[DFT-HSE06] B4 zinc oxide, vacancy–copper complex (V_Zn–Cu_Zn), charge -2, spin 1/2, about Cs symmetry, nucleus: Zn with 4 O at 1.95 to 1.98 Å, 3.23 Å from the atom with the most spin, mean of 2 alike (remark: the isotropic part lacks core polarization): ⁶⁷Zn HFC tensor eigenvalue of least magnitude = -0.87 MHz, zinc-67 hyperfine interaction along the principal axis of intermediate coupling strength = -1.09 MHz, ⁶⁷Zn HFC tensor eigenvalue of greatest magnitude = -1.14 MHz
[DFT-HSE06] IGZO in #10, hydrogen–lithium complex (Hᵢ–Li_Zn), Ga and Zn ordered in rows, charge +1, spin 1/2, about C1 symmetry, nucleus: Zn with 4 O at 1.93 to 1.98 Å, 2.53 Å from the atom with the most spin (remark: the isotropic part lacks core polarization): ⁶⁷Zn HFC tensor eigenvalue of least magnitude = -13.1 MHz, zinc-67 hyperfine interaction along the principal axis of intermediate coupling strength = -18.2 MHz, ⁶⁷Zn HFC tensor eigenvalue of greatest magnitude = -18.9 MHz
[DFT-HSE06] diamond cubic silicon in #227, zinc–antimony complex (Zn_Si–Sb_Si), charge 0, spin 1/2, about Cs symmetry, nucleus: Zn with 3 Si at 2.32 to 2.40 Å and 1 Sb at 2.57 Å, part of the defect, 2.39 Å from the atom with the most spin (remark: probably depends on the cell's size; the isotropic part lacks core polarization): ⁶⁷Zn HFC tensor eigenvalue of least magnitude = 0.79 MHz, zinc-67 hyperfine interaction along the principal axis of intermediate coupling strength = -30.3 MHz, ⁶⁷Zn HFC tensor eigenvalue of greatest magnitude = -33.1 MHz